First-principles data

| Compound | Space group | System | Method | Remark | Result |
|---|---|---|---|---|---|
| wurtzite AlN | P6₃mc | Sr_Al defect, charge +2, spin 3/2, about Cs symmetry, nucleus: N with 4 Al at 1.87 to 1.89 Å, 2.78 Å from the atom with the most spin | HSE06 hybrid DFT | the ground state is unsure | isotropic ¹⁴N hfcc 1.35 MHz; ¹⁴N dipolar HFCC A_dip (A∥ = A_iso + 2A_dip) 1.36 MHz; quadrupolar coupling constant CQ for nitrogen-14 0.26 MHz; η_EFG 0.55; spin density integrated over the atom's Voronoi cell 0.072 electrons; s-orbital spin population in the atom's PAW sphere 0.003 electrons |
| alpha-GaN | - | Mn_Ga-V_Ga, charge -2, spin 3/2, about Cs symmetry, nucleus: N with 1 Mn at 1.72 Å and 2 Ga at 1.94 Å, 1.72 Å from the atom with the most spin | r²SCAN on HSE06 geometries | may be spin-contaminated; in a test radical the isotropic part was over 25% off the all-electron value | isotropic ¹⁴N hfcc -7.56 MHz; ¹⁴N dipolar HFCC A_dip (A∥ = A_iso + 2A_dip) -2.68 MHz |
| c-BN | - | C_B-O_N, charge +1, spin 1/2, about C3v symmetry, nucleus: N with 1 C at 1.44 Å and 3 B at 1.58 to 1.60 Å, 1.44 Å from the atom with the most spin, mean of 3 alike | DD-PBE0 on HSE06 geometries | - | isotropic ¹⁴N hfcc -5.23 MHz; ¹⁴N dipolar HFCC A_dip (A∥ = A_iso + 2A_dip) 1.98 MHz; quadrupolar coupling constant CQ for nitrogen-14 2.46 MHz; spin density integrated over the atom's Voronoi cell 0.018 electrons |
| β-Si3N4 | P63/m | Hf on Si's site next to P on Si's site, charge 0, spin 1/2, about C1 symmetry, nucleus: N with 3 Si at 1.73 to 1.76 Å, 3.17 Å from the atom with the most spin | DD-PBE0 on HSE06 geometries | this charge is never the stable one | isotropic ¹⁴N hfcc 38.4 MHz; ¹⁴N dipolar HFCC A_dip (A∥ = A_iso + 2A_dip) 2.17 MHz; quadrupolar coupling constant CQ for nitrogen-14 -2.07 MHz; spin density integrated over the atom's Voronoi cell 0.071 electrons |